Simulation summary

r2SCAN ΔSCF gives a carbon-on-oxygen substitution complexed with hydrogen in an interstitial position (C_O–H_i) in monoclinic gallium oxide (charge +3, on the O site with 3 Ga at 1.84 to 1.94 Å, atom: Ga with 3 O at 1.83 to 1.89 Å and 1 C at 2.00 Å, 2.0 Å from the defect) (remark: such values missed their lab check, which had only other elements) a Ga 2p core-level shift relative to the same site in the perfect crystal of 0.71 eV, a ΔEB(Ga 2p) relative to the perfect-crystal Ga site average of 0.76 eV, an initial-state contribution to the Ga 2p core-level shift relative to the same site in the perfect crystal of 0.92 eV and a final-state contribution to the Ga 2p core-level shift relative to the same site in the perfect crystal of -0.21 eV.
HSE06 ΔSCF on r2SCAN geometries gives a Ga atom (neighbours O at 1.87, 1.89 and 1.91 Å; H at 1.56 Å; nearest metal In at 2.91 Å; 1.53 Å from the defect) at an O vacancy holding one H (charge +1; as H on metal; the missing O was bonded to 1 Ga and 2 Zn; nearest metals Ga at 1.5 Å, Zn at 2.0 Å, Zn at 2.6 Å, Ga at 2.9 Å and Ga at 2.9 Å) in a-InGaZnO4 cooled at a rate of 3 × 10¹² K/s (remark: not checked against measurements; a learned potential made the glass; includes a lasting rearrangement of the glass; without the cell's charged background, about 0.2 eV higher per unit of positive charge) a Ga 2p core-level binding energy shift relative to the Ga average in the defect-free film of 0.05 eV.